Calculated properties

beta-Si3N4 (P63/m), Sb on Si's site, net spin 0 μB at charge +1 and 1 μB at charge 0; r2SCAN (remark: one charge is never the lowest (negative U); this method missed its lab check); charge-state transition level (1+/0) referenced to the VBM: 2.69 eV; charge-state transition level (1+/0) under the CBM: 2.30 eV
α-quartz SiO2 (P3221, trigonal), P_Si center, total magnetic moment 1 μB for q = 0 and 0 μB for q = -1, metastable configuration at q = 0; r2SCAN (remark: one charge is never the lowest (negative U); this method missed its lab check); charge-state transition level (0/1-) referenced to the VBM: 4.51 eV; charge-state transition level (0/1-) under the CBM: 2.10 eV
Hf1 O2 (Pca21, orthorhombic), Na_Hf center; r²SCAN with HSE06 band edges + a polaron self-interaction correction (remark: a charge may not be stable; the host's gap may be too narrow; the carriers probably lie mostly on the host's atoms); charge-state transition level (2-/3-) referenced to the VBM: 1.48 eV; charge-state transition level (2-/3-) under the CBM: 4.60 eV
rutile SnO2, Ag_i center; G₀W₀@r²SCAN + r²SCAN relaxation energies (remark: a lower state may be missing; less sure for a partly filled d or f shell; an unsure finite-size correction; the host's gap may be too narrow; not converged with the cell's size; not checked against measurements); charge-state transition level (3+/2+) referenced to the VBM: 0.42 eV
vacancy of Se beside a vacancy of Se across the layer in free-standing monolayer GeSe (puckered); HSE06 (remark: an unsure charge correction; such values missed their lab check); charge-state transition level (2+/1+) referenced to the VBM: -0.40 eV; charge-state transition level (2+/1+) under the CBM: 2.31 eV; (+2/+1) charge transition level relative to the vacuum level: -5.51 eV
rutile TiO2 (P42/mnm, tetragonal), Sb_Ti center; r²SCAN with HSE06 band edges + a polaron self-interaction correction (remark: the host's gap is unsure; this method missed its lab check); charge-state transition level (1+/0) referenced to the VBM: 3.17 eV; charge-state transition level (1+/0) under the CBM: 0.21 eV
isolated Hf adatom on an unsupported InSe monolayer; r²SCAN+rVV10 + spin-orbit coupling (remark: such values missed their lab check); charge-state transition level (2+/1+) referenced to the VBM: 0.19 eV; charge-state transition level (2+/1+) under the CBM: 1.85 eV; (+2/+1) charge transition level relative to the vacuum level: -6.05 eV
B1 MgO, Ar_i center; r²SCAN with HSE06 band edges (remark: the carriers may be the host's own; a lower state may be missing; the host's gap may be too narrow; the carriers probably lie mostly on the host's atoms; the guest may have taken a host atom's site); charge-state transition level (2+/0) referenced to the VBM: 3.17 eV; charge-state transition level (2+/0) under the CBM: 3.37 eV
YAG (Y3Al5O12) (Ia-3d), Ni on Al's site, on the 16a site with 6 O neighbours at a mean 1.92 Å; DD-RSH-CAM (remark: less sure for a partly filled d or f shell; a charge may not be stable; the carriers may be the host's own; the host's gap may be too wide; this method missed its lab check); charge-state transition level (1-/2-) referenced to the VBM: 7.90 eV; charge-state transition level (1-/2-) under the CBM: 0.18 eV
Si on Mo's site in free-standing monolayer 2H-MoSe2; dielectric-dependent range-separated hybrid r²SCAN (remark: such values missed their lab check); charge-state transition level (1+/0) referenced to the VBM: 0.32 eV; charge-state transition level (1+/0) under the CBM: 2.12 eV; (+1/0) charge transition level relative to the vacuum level: -5.67 eV; charge-state transition level (0/1-) referenced to the VBM: 1.39 eV; charge-state transition level (0/1-) under the CBM: 1.05 eV; (0/-1) charge transition level relative to the vacuum level: -4.60 eV
Y adatom on free-standing monolayer 2H-WS2; dielectric-dependent range-separated hybrid r²SCAN (remark: such values missed their lab check); charge-state transition level (2+/1+) referenced to the VBM: 0.73 eV; charge-state transition level (2+/1+) under the CBM: 2.20 eV; (+2/+1) charge transition level relative to the vacuum level: -5.70 eV
interstitial Bi in amorphous SiO2, most stable site in each amorphous cell, cell-averaged; PBEsol on r²SCAN geometries (remark: not checked against measurements; a learned potential made the glass); charge-state transition level (3+/2+) referenced to the VBM: 0.50 eV; charge-state transition level (2+/1+) referenced to the VBM: 1.59 eV; charge-state transition level (1+/0) referenced to the VBM: 2.88 eV; charge-state transition level (0/1-) referenced to the VBM: 4.58 eV
an extra Ru atom in amorphous SiO2 with one OH group to six Si, mean over cells' lowest sites; DD-PBE0 on r²SCAN geometries (remark: not checked against measurements; the glass is a bond-switching model; this method may prefer other sites); charge-state transition level (2+/1+) referenced to the VBM: 4.91 eV; charge-state transition level (1+/0) referenced to the VBM: 6.26 eV
4H-SiC (P63mc), Er on Si's site, on the 2a site with 4 C neighbours at a mean 1.88 Å; DD-RSH-CAM (remark: this method missed its lab check; 4f levels left out); charge-state transition level (1+/0) referenced to the VBM: 0.40 eV; charge-state transition level (1+/0) under the CBM: 2.94 eV; charge-state transition level (0/1-) referenced to the VBM: 0.90 eV; charge-state transition level (0/1-) under the CBM: 2.44 eV; vs measured: SiC (4H, P63mc): defect level above the valence band = 0.75 eV (for Er, donor, DLTS)
h-BN (P63/mmc), interstitial Ag; HSE06 (remark: a lower state may be missing; less sure for a partly filled d or f shell; a charge may not be stable; the host's gap may be too narrow; this method missed its lab check); charge-state transition level (1+/0) referenced to the VBM: 4.24 eV; charge-state transition level (1+/0) under the CBM: 1.27 eV; charge-state transition level (0/1-) referenced to the VBM: 4.33 eV; charge-state transition level (0/1-) under the CBM: 1.19 eV
Fe adatom on free-standing monolayer 2H-MoS2; dielectric-dependent range-separated hybrid r²SCAN (remark: such values missed their lab check); charge-state transition level (2+/1+) referenced to the VBM: -0.28 eV; charge-state transition level (2+/1+) under the CBM: 3.03 eV; (+2/+1) charge transition level relative to the vacuum level: -6.94 eV; charge-state transition level (1+/0) referenced to the VBM: 1.77 eV; charge-state transition level (1+/0) under the CBM: 0.98 eV; (+1/0) charge transition level relative to the vacuum level: -4.89 eV
hexagonal La2O3 (P-3m1), Pd on La's site; G₀W₀@r²SCAN + r²SCAN relaxation energies (remark: less sure for a partly filled d or f shell; r2SCAN misplaces the host's 4f levels; a charge may not be stable; the host's gap may be too narrow; not converged with the cell's size; not checked against measurements); charge-state transition level (3+/2+) referenced to the VBM: 0.69 eV
zinc-blende ZnTe, P_Zn center; HSE06 (remark: spin-orbit coupling matters here, and is left out); charge-state transition level (1+/0) referenced to the VBM: 1.15 eV; charge-state transition level (1+/0) under the CBM: 1.18 eV; charge-state transition level (0/1-) referenced to the VBM: 1.61 eV; charge-state transition level (0/1-) under the CBM: 0.71 eV; vs measured: ZnTe (F-43m): defect level above the valence band = 63.5 meV (for P, acceptor)
interstitial Cu in amorphous GeS2, most stable site in each amorphous cell, cell-averaged; DD-PBE0 on r²SCAN geometries (remark: not checked against measurements; a learned potential made the glass; the guest binds to a flaw of the glass in some cells; a charge between them is left out, as it didn't stay on the guest); charge-state transition level (1+/1-) referenced to the VBM: 1.26 eV
interstitial Mg in amorphous GeO2, most stable site in each amorphous cell, cell-averaged; PBEsol on r²SCAN geometries (remark: not checked against measurements; a learned potential made the glass; a charge between them is left out, as it didn't stay on the guest); charge-state transition level (2+/0) referenced to the VBM: 1.95 eV
Al3 N4 Y1 (Cm, monoclinic), F_i center, chemically ordered alloy; HSE06 (remark: a lower state may be missing; the guest may have taken a host atom's site; the host's gap may be too narrow; this method missed its lab check); charge-state transition level (2+/1+) referenced to the VBM: 0.97 eV; charge-state transition level (2+/1+) under the CBM: 2.77 eV; charge-state transition level (1+/1-) referenced to the VBM: 1.75 eV; charge-state transition level (1+/1-) under the CBM: 1.99 eV
ceria (CeO2) (Fm-3m, cubic), Zn_Ce center; HSE06 (remark: r2SCAN misplaces the host's 4f levels; a charge may not be stable; the host's gap may be too narrow); charge-state transition level (1+/0) referenced to the VBM: 1.46 eV; charge-state transition level (1+/0) under the CBM: 2.17 eV
beta-Ga2O3, F_O center, at the 4i position with 3 Ga nearest neighbours at 1.91 Å on average; HSE06 + a hydrogenic model with r²SCAN's band mass (remark: the host's gap may be too narrow; this method missed its lab check); charge-state transition level (1+/0) referenced to the VBM: 4.19 eV; charge-state transition level (1+/0) under the CBM: 0.03 eV
hafnon (HfSiO4), Mn_Hf center, ground-state configuration in each charge state; r2SCAN (remark: not checked against measurements); charge-state transition level (1-/2-) referenced to the VBM: 2.54 eV; linear pressure coefficient of ε(-1/-2) − E_VBM: 55 meV/GPa; pressure coefficient of the (-1/-2) transition level relative to the conduction band, as depth below the CBM: -30 meV/GPa